{"compound": "C-type Y2O3", "system": "Bi_Y center, charge -1, spin 1/2, on the Y site with 6 O at a mean 2.28 Å, about C3 symmetry, nucleus: Y with 6 O at 2.24 to 2.34 Å, 3.74 Å from the atom with the most spin, mean of 3 alike", "method": "HSE06 hybrid DFT", "remark": "this charge is never the stable one; the isotropic part lacks core polarization", "isotropic ⁸⁹Y hyperfine coupling a [MHz]": -0.76, "axial ⁸⁹Y hyperfine coupling b (A∥ = a + 2b) [MHz]": -0.60}